DFT results

According to r2SCAN, AlAuCa (space group P-62m, #189) (constrained to the CaCuAl lattice) has an average nearest-neighbor distance ⟨dNN⟩ of 2.772 angstrom and an average distance from the Au site to its 9 nearest neighbors of 2.845 angstrom.

According to vdW-DF-cx, Ba2Cu3Se5 (space group Cmmm, #65) has a density of electronic states g(E) within roughly 0.2 eV on either side of the Fermi level of 0.420 states/eV per atom.

At the r2SCAN level, CGa2Ni2Y (space group P4/mmm, #123) (remark: without LO-TO splitting) shows a highest-frequency Γ mode without LO–TO splitting of 372 cm⁻¹.

According to HSE06, SnTi3 (space group Pm-3n, #223) has a density of electronic states g(E) within roughly 0.2 eV on either side of the Fermi level of 1.246 states/eV per atom.

According to r2SCAN, InNbRh2Ta (space group Cmcm, #63) has a density of electronic states g(E) within roughly 0.4 eV on either side of the Fermi level of 0.718 states/eV per atom, a highest Γ-point phonon frequency of the simulation cell of 254.1 cm⁻¹ and a Ta2Rh2In–Nb2Rh2In mixing energy (I4/mmm endmembers as reference) of 2.266 meV per atom.

According to HSE06, BaLu2O4 (space group Fd-3m, #227) has a ΔEf of -3.37 eV/atom.

At the HSE06 level, AgSSeY (space group R3m, #160) (constrained to the NaYSSe lattice) shows a calculated direct gap Eg,dir of 3.193 eV.

At the r2SCAN level, ordered ZnS0.75Te0.25 (space group I-42m, #121) shows a volume of 21.6 Å³/atom.